Task: estimate the r²SCAN result for HfOTe (P3m1).
Answer: density of states within about 0.2 eV of the Fermi level 0.193 states/eV per atom and mean Fermi velocity 3.491 10⁵ m/s